Computed values

r²SCAN+rVV10 run on Fr2NaLuI6 (space group Fm-3m, cubic) finished: calculated min. direct gap = 3.81 eV, calculated Eg (with SOC) = 3.56 eV, calculated SOC-corrected minimum direct gap = 3.56 eV
r2SCAN run on ScRh3Sn2 (space group P-3m1, trigonal) finished: density of states at the Fermi level = 0.63 per eV per atom
r2SCAN run on ZrCoIr2 (space group P4/mmm, tetragonal) finished: volume per atom = 14.9 Å³/atom
r2SCAN run on PdCuSi (space group P4/nmm, tetragonal) finished: ħω_p (intraband, unscreened) = 6.06 eV, minimum principal-axis bare plasma energy ħω_p,min = 5.87 eV, energy of the lowest-lying plasmon = 17.50 eV, LSPR quality factor −ε′/ε″ (λ = 633 nm) = 0.67, solar energy absorption of an opaque layer = 33 %, light transmittance τv of a 10 nm layer = 36 %